Simulation summary

clean W(110) surface after uptake of 10.6 H atoms/nm², surface unit cell of 0.85 nm² | r2SCAN+rVV10 (remark: from a provisional projection) | back-bond strength as mean ICOHP before modification, W–W bonds that stay intact at surface W bonding to 2 added H -2.60 eV | final-state average ICOHP of the unbroken back bonds to W of surface W atoms having 2 added H neighbours -2.44 eV